Computed values

According to HSE, GeO2Sn (space group Pc) (remark: doubtful: it includes the strain energy of another functional's geometry) has a mixing enthalpy with respect to Pca21 GeO and Pca21 SnO of -11.67 meV per atom.